Calculations on substitutional aluminum on the silicon site (site 1 of 2) in tetragonal HfZrSi$_2$O$_8$ in I-4m2 (1 of 6 replaced) with MACE-MPA-0 (machine-learned potential) yield a substitution energy of 2.0 eV.

Calculations on Nb substituting for Hf in rock-salt HfN in Fm-3m (1 in 27) with PET-OMat-S (machine-learned potential) yield a substitution energy of 1.4 eV.

Calculations on N substituting for C (site 4 of 4) in Sn2Si3C4Ge in Cm (1 in 12) with DFT-LDA (remark: doubtful: it includes the strain energy of another functional's geometry) yield a substitution energy of -1.3 eV.

With PET-OMat-S (machine-learned potential), we obtain for substitutional chlorine on the sulfur site in antifluorite potassium sulfide (1 of 8 replaced) a substitution energy of -0.2 eV.

With r2SCAN+D3(BJ), we obtain for substitutional carbon on the nitrogen site (next to 4 Si) in rhombohedral ordered Ge$_{0.5}$Si$_{2.5}$N$_4$ in R-3m (1 of 16 replaced) (remark: doubtful: it includes the strain energy of another functional's geometry) a substitution energy of 4.1 eV.

Calculations on substitutional copper on the cadmium site in cubic ordered Cd$_{0.75}$Zn$_{0.25}$S in P-43m (1 of 12 replaced) with PET-MAD-S 1.6 (machine-learned potential) yield a substitution energy of 1.5 eV.

With DFT-LDA, we obtain for Bi substituting for Te (site 1 of 5) in WMo3Se3Te5 in P3m1 (1 in 15) (remark: doubtful: it includes the strain energy of another functional's geometry) a substitution energy of 1.3 eV.

With vdW-DF-cx, we obtain for substitutional zirconium on the hafnium site (site 4 of 5) in trigonal ordered HfS$_{1.2}$Se$_{0.8}$ in P3m1 (1 of 15 replaced) a substitution energy of 0.0 eV.

Calculations on Sn substituting for Ga in GaAlPSb in I212121 (1 in 8) with DFT (PBE) (remark: doubtful) yield a substitution energy of 1.0 eV.

With vdW-DF-cx, we obtain for Sb substituting for Sn in SnSi3Ge4 in P-43m (1 in 4) (remark: doubtful: it includes the strain energy of another functional's geometry) a substitution energy of 0.7 eV.

With SevenNet-0 (machine-learned potential), we obtain for Sn substituting for In (site 2 of 2) in bixbyite In2O3 in Ia-3 (1 in 16) a substitution energy of 0.0 eV.

With rVV10, we obtain for Ag substituting for Cu in Cu in Fm-3m (1 in 27) (remark: doubtful: it includes the strain energy of another functional's geometry) a substitution energy of 0.6 eV.

With rev-vdW-DF2, we obtain for substitutional gallium on the lithium site in tetragonal lithium aluminide in I4$_1$/amd (-0.75% (001) epitaxial strain, dopant fraction 1/16) (remark: doubtful: it includes the strain energy of another functional's geometry) a substitution energy of 0.8 eV.

Calculations on Mo substituting for Ti in TiCoNiSi3 in R3m (under -1% of biaxial strain in the (0001) plane (on the ordered crystal's own axes), 1 in 4) with LAK (remark: doubtful: it includes the strain energy of another functional's geometry) yield a substitution energy of 0.4 eV.

Calculations on Bi substituting for Se (next to 2 Ge and 1 Sn) in SnGe3SSe3 in Pm (1 in 12) with DFT (PBE) (remark: doubtful: it includes the strain energy of another functional's geometry) yield a substitution energy of 1.7 eV.

With r2SCAN meta-GGA, we obtain for substitutional gallium on the tin site in cubic ordered Sn$_{0.25}$Si$_{0.75}$C in P-43m (1 of 4 replaced) (remark: doubtful: it includes the strain energy of another functional's geometry) a substitution energy of -0.2 eV.